Computed values

When BaPtZnAl₂ (I4mm) is calculated with HSEsol+SOC, the density of electronic states g(E) within roughly 0.2 eV on either side of the Fermi level is 0.573 states/eV per atom.

We ran HSE06 on monoclinic ZrMo₂O₈ (C2/c) (-2.4% uniaxial strain along [010], other dimensions held) and found that its computed smallest direct gap is 4.460 eV.

When Ag₂CdSiS₂Te₂ (Fmm2) is calculated with PBEsol, the E_f is -0.25 eV/atom.

When TiZnBi (I4/mmm) is calculated with OFR2 (remark: doubtful: it includes the strain energy of another functional's geometry), the E_f is -0.20 eV/atom.

We ran r²SCAN+D3(BJ) on Ti₃Si₄C₇ (R3m) (+1% biaxial strain in the (10-10) plane) and found that its strain energy per atom is 3.104 meV per atom and its avg. in-plane stress (+ = tension) is 4.321 GPa.

We ran MS2 on AgY₄Ga₃ (P4/mmm) (remark: doubtful: it includes the strain energy of another functional's geometry) and found that its E_f is -0.58 eV/atom.

We ran PBEsol on Cd₂In₂O₅ (R3m) and found that its V/N is 14.6 A^3/atom.

We ran r²SCAN+rVV10 on SiGe3 (R3m) (+3% biaxial strain in the (0001) plane) and found that its V/N is 23.0 A^3/atom.

We ran GW (G₀W₀@r²SCAN) on Cd₃Zn₄Te₇ (R3m) and found that its computed smallest direct gap is 1.868 eV.

We ran HSE06 on TaW₃CN₃ (Pmm2) and found that its E_f is -0.43 eV/atom.

We ran r²SCAN on delafossite CuAlO₂ (R3̄m) and found that its average κ_L at room temperature is 65.29 W m-1 K-1, its phonon thermal conductivity perpendicular to the c-axis at room temperature is 58.89 W m-1 K-1, its phonon thermal conductivity along the c-axis at room temperature is 78.08 W m-1 K-1 and its isotopically pure lattice thermal conductivity κ_pure at room temperature, averaged over x, y and z is 66.23 W m-1 K-1. In experiments on it, the thermal conductivity is 3.5 W/(m K) (delafossite, 298 K, bulk material) and the thermal conductivity is 3.5 W/(m K) (delafossite, 298 K).

We ran PBEsol on Ti3MoC3N (R3m) and found that its density of electronic states g(E) within roughly 0.2 eV on either side of the Fermi level is 0.376 states/eV per atom, its polycrystalline shear modulus in the Voigt-Reuss-Hill approximation is 204.6 GPa, its Hill-averaged Young's modulus is 499.9 GPa, its second-order elastic constant C11 is 565.4 GPa, its second-order elastic constant C12 is 150.5 GPa and its second-order elastic constant C13 is 181.4 GPa.

When Mg2NbO3 (Immm) (on the lattice of Mg2VO3) is calculated with PBEsol, the density of electronic states g(E) within roughly 0.4 eV on either side of the Fermi level is 0.318 states/eV per atom and the highest zone-center phonon frequency of the computed cell is 598.8 1/cm.

When Tl₂HgSiSe₄ (I4̄2m) (at 0.5 GPa) is calculated with r²SCAN, the V/N is 27.3 A^3/atom.

When Ga7P3As3Sb (R3m) (+1.2% uniaxial strain along [0001]) is calculated with PBEsol (remark: without LO-TO splitting), the top zone-centre optical mode is 358 1/cm.

When Hf₂TaC₂ (R3̄m) (on the lattice of Hf2ZrC2) is calculated with WC, the density of electronic states g(E) within roughly 0.2 eV on either side of the Fermi level is 0.698 states/eV per atom.